Simulation summary

Compound  Space group  Method  Result
BaSnAs  #11  r2SCAN  mass per unit volume 5.583 g cm⁻³; lattice angle β of the conventional cell 102.3 deg; average distance from the Sn site to its 2 nearest neighbors 3.106 Å
Y2Ag4GaSi3  Amm2  r2SCAN  mass per unit volume 6.804 g cm⁻³; mean distance to the closest neighbouring atom 2.584 Å; lattice parameter a 5.859 Å; b lattice parameter 5.866 Å; c-axis length 10.84 Å; average bond length from Si to its 5 closest atoms 2.529 Å
MoCu2Al  P4mm  r2SCAN  mass per unit volume 7.871 g cm⁻³; mean distance to the closest neighbouring atom 2.543 Å; lattice parameter a 2.748 Å; c-axis length 6.986 Å; average distance from the Mo site to its 12 nearest neighbors 2.729 Å
ScAgPb  F-43m  r2SCAN  mass per unit volume 8.365 g cm⁻³; mean distance to the closest neighbouring atom 2.853 Å; lattice parameter a 6.588 Å; average distance from the Ag site to its 8 nearest neighbors 2.853 Å
Ga2In2As3Sb  Fmm2  r2SCAN  mass per unit volume 5.493 g cm⁻³; mean distance to the closest neighbouring atom 2.544 Å; lattice parameter a 8.453 Å; b lattice parameter 8.488 Å; c-axis length 12.06 Å; average bond length from In to its 4 closest atoms 2.670 Å
Au6TeSe6  R-3m  r2SCAN  mass per unit volume 9.591 g cm⁻³; mean distance to the closest neighbouring atom 2.486 Å; lattice parameter a 11.34 Å; c-axis length 8.320 Å; average distance from the Au site to its 6 nearest neighbors 3.056 Å
Nb3Co4Zn  R-3m  r2SCAN  mass per unit volume 8.721 g cm⁻³; mean distance to the closest neighbouring atom 2.577 Å; lattice parameter a 4.262 Å; c-axis length 21.05 Å; mean distance between the Nb site and its first-shell neighbors 2.749 Å
CsRbV2N4  #216  r2SCAN  mass per unit volume 4.407 g cm⁻³; mean distance to the closest neighbouring atom 2.201 Å; lattice parameter a 8.277 Å; average bond length from Rb to its 20 closest atoms 3.492 Å; average bond length from Cs to its 20 closest atoms 3.493 Å